DFT results

| Formula | Space group | expt. | Theory | Result |
|---|---|---|---|---|
| Cu2FeBr4 | I-42m | - | HSE | computed least direct gap 2.70 eV |
| barium scandium oxide (Ba2Sc2O5) | Ima2, orthorhombic | - | HSE | computed least direct gap 4.21 eV; computed band gap with spin-orbit coupling 4.21 eV |
| RbKMg2H6 | P4/mmm | - | HSE | computed least direct gap 4.82 eV; computed band gap with spin-orbit coupling 3.39 eV |
| europium niobium oxide (Eu3NbO7) | P-1, triclinic | - | HSE | computed least direct gap 3.11 eV |
| LaAsOSe2 | P4/nmm | - | HSE | computed least direct gap 0.51 eV; computed band gap with spin-orbit coupling 0.44 eV |
| Ra3ZnNb2O9 | P-3m1 | - | HSE | computed least direct gap 4.51 eV; computed band gap with spin-orbit coupling 4.27 eV; computed least direct gap with spin-orbit coupling 4.32 eV |
| lithium copper cadmium fluoride (LiCuCdF6) | P-31c, trigonal | - | r²SCAN | computed least direct gap 2.03 eV |
| In3GaTe4 | I-42m | - | HSE | computed least direct gap 0.13 eV; computed band gap with spin-orbit coupling 0.13 eV; computed least direct gap with spin-orbit coupling 0.13 eV |
| orthorhombic germanium disulfide | Fdd2, orthorhombic | GeS2 (phase not stated): band gap = 3.4 eV | HSE | computed least direct gap 3.61 eV; computed band gap with spin-orbit coupling 3.53 eV |
| potassium sodium bromide (KNa4Br5) | C2/m, monoclinic | - | HSE | computed least direct gap 5.46 eV; computed band gap with spin-orbit coupling 5.28 eV; computed least direct gap with spin-orbit coupling 5.28 eV |
| thallium aluminum fluoride (Tl4AlF7) | C2/m, monoclinic | - | HSE | computed least direct gap 4.47 eV; computed band gap with spin-orbit coupling 4.00 eV; computed least direct gap with spin-orbit coupling 4.29 eV |
| Rb2Mn3O4 | C2/c | - | HSE | computed least direct gap 2.29 eV |